First-principles data

With r2SCAN+rVV10, we obtain for TlRuLa2(102) (space group #123) a surface energy σ of 1.00 J m⁻².